WC-type NbN, -3% biaxial strain parallel to (10-10) | GGA-PBEsol | resistivity at 300 K 16.8 μΩ cm [measured: unstrained NbN (fcc, Fm-3m): resistivity 78 μΩ cm]